formula & space group & theory & remark & enthalpy of mixing ΔH$_{mix}$ from the I$\bar{4}$ end members RbK$_2$ReO$_4$ and RbNa$_2$ReO$_4$ [meV per atom] \\
\hline
RbKNaReO4 & I-4 & r²SCAN & doubtful: the cell and its end members may not have kept one structure & -13.95 \\